formula & space group & system & method & remark & result \\
\hline
pyrochlore Mn2Sb2O7 & - & neutral vacancy on the O sublattice (VO), under oxygen-rich conditions & r2SCAN & - & formation energy 2.93 eV \\
KMgSbTe3 & P2_1/m & - & r²SCAN+rVV10 & another defect is cheaper & lowest antisite pair formation energy 1.06 eV \\
SbB3O6 & C2 & - & G0W0 from r²SCAN & - & calculated G0W0 band gap 6.44 eV \\
ordered AgIn0.5Al0.5Se0.5S1.5 & P1 & - & r2SCAN & - & total magnetic moment per atom 0.00 μB/atom \\